{"compound": "In₇P₄As₃", "space_group": "R3m, rhombohedral", "method": "DFT (PBEsol)", "bulk modulus [GPa]": 61}
{"compound": "IrTi₃Sc₂", "space_group": "R3̄m, rhombohedral", "method": "hybrid DFT (HSE06)", "bulk modulus [GPa]": 118}
{"compound": "Cu₂RuV", "space_group": "P4/mmm, tetragonal", "method": "hybrid DFT (HSE06)", "bulk modulus [GPa]": 207}
{"compound": "Sn₂La₆ON", "space_group": "Fm3̄m, cubic", "method": "DFT (PBEsol)", "bulk modulus [GPa]": 77}
{"compound": "ordered Hf₀.₅Zr₀.₅PtS₄", "space_group": "C2/m, monoclinic", "method": "PET-OMat-S+D3(BJ) (machine-learned potential)", "bulk modulus [GPa]": 47}
{"compound": "GaSnCsCl₆", "space_group": "P312, trigonal", "method": "DFT (PBEsol)", "bulk modulus [GPa]": 15}
{"compound": "GaNi₆Nb", "space_group": "P4/mmm, tetragonal", "method": "MACE-MPA-0 (machine-learned potential)", "bulk modulus [GPa]": 197}
{"compound": "Al₇AsSb₆", "space_group": "R3m, rhombohedral", "method": "DFT (PBEsol)", "bulk modulus [GPa]": 55}
{"compound": "AlAgTeSe", "space_group": "I2₁2₁2₁, orthorhombic", "method": "PET-MAD-S 1.6+D3(BJ) (machine-learned potential)", "bulk modulus [GPa]": 51}
{"compound": "Na₆H₄IBr", "space_group": "C2/m, monoclinic", "method": "hybrid DFT (HSE06)", "bulk modulus [GPa]": 18}
{"compound": "Ga₃CuP₂Se₂", "space_group": "P4̄m2, tetragonal", "method": "DFT (PBEsol)", "bulk modulus [GPa]": 77}
{"compound": "Ga₂ScLa", "space_group": "P4/mmm, tetragonal", "method": "DFT (PBEsol)", "bulk modulus [GPa]": 70}
{"compound": "FeCu₂Br₄", "space_group": "I4̄2m, tetragonal", "method": "DFT (PBEsol)", "bulk modulus [GPa]": 23}
{"compound": "MoCd₃N₄", "space_group": "Pmn2₁, orthorhombic", "method": "PET-OMat-S (machine-learned potential)", "bulk modulus [GPa]": 110}
{"compound": "GaAl6N3As4", "space_group": "R3m", "method": "PET-MAD-S 1.6 (machine-learned potential)", "bulk modulus [GPa]": 97}
{"compound": "Cu₄AuSb", "space_group": "F4̄3m, cubic", "method": "PET-OMat-S (machine-learned potential)", "bulk modulus [GPa]": 118}
{"compound": "Rh₃PtCa₂", "space_group": "R3̄m, rhombohedral", "method": "PET-OMat-S (machine-learned potential)", "bulk modulus [GPa]": 128}
{"compound": "RbBaBi", "space_group": "P4/nmm", "method": "PET-OMat-S+D3(BJ) (machine-learned potential)", "bulk modulus [GPa]": 14}
{"compound": "Ni₂NbCd", "space_group": "P4/mmm, tetragonal", "method": "DFT (PBEsol)", "bulk modulus [GPa]": 162}
{"compound": "AlGa₆LaN₈", "space_group": "P4̄2m, tetragonal", "method": "PET-OMAD-S (machine-learned potential)", "bulk modulus [GPa]": 158}
{"compound": "PdMoTiZr", "space_group": "F4̄3m, cubic", "method": "DFT (PBEsol)", "bulk modulus [GPa]": 175}
{"compound": "InHgKBr₆", "space_group": "P312, trigonal", "method": "DFT (PBEsol)", "bulk modulus [GPa]": 13}
{"compound": "ordered ScRhTe₀.₇₅S₀.₂₅", "space_group": "P4̄3m, cubic", "method": "PET-OMat-S (machine-learned potential)", "bulk modulus [GPa]": 117}
{"compound": "PdMoV₂", "space_group": "P4/nmm, tetragonal", "method": "MACE-MPA-0 (machine-learned potential)", "bulk modulus [GPa]": 215}